First-principles data

Within HSE06, the Cl_{O} defect in cubic Y2O3 (Ia-3) (charge -1, spin 1, about C1 symmetry, nucleus: Y with 6 O at 2.23 to 2.36 Å, 5.45 Å from the atom with the most spin) (remark: hardly checked against measurements for such a metal; the orbital term is left out, and may be large; the isotropic part lacks core polarization) is found to have an isotropic ⁸⁹Y hyperfine coupling a of -9.55 MHz and an axial ⁸⁹Y hyperfine coupling b (A∥ = a + 2b) of -1.32 MHz. Within r2SCAN on HSE06 geometries, the Mg_{Hf}–Y_{Hf} center in monoclinic HfO2 (P21/c) (charge 0, spin 1/2, about C1 symmetry, nucleus: Y with 7 O at 2.16 to 2.39 Å, part of the defect, 3.23 Å from the atom with the most spin) (remark: the isotropic part lacks core polarization) is found to have an isotropic ⁸⁹Y hyperfine coupling a of -0.23 MHz and an axial ⁸⁹Y hyperfine coupling b (A∥ = a + 2b) of -0.75 MHz.